Calculated properties

When La₂NiPd₄Ga₃ in P4̄m2, tetragonal is calculated with DFT (r2SCAN), the mean Bader charge on lanthanum atoms is 1.60 e, the mean Bader charge on nickel atoms is -0.18 e, the mean Bader charge on palladium atoms is -0.87 e and the mean Bader charge on gallium atoms is 0.16 e.